Simulation summary

compound; symmetry; method; density of electronic states g(E) within roughly 0.2 eV on either side of the Fermi level [states/eV per atom]; spin polarization near E_F [%]; maximum atom-resolved spin moment [Bohr magnetons]
In2CuCrS4; Amm2; TASK; 0.094; 74.46; 4.220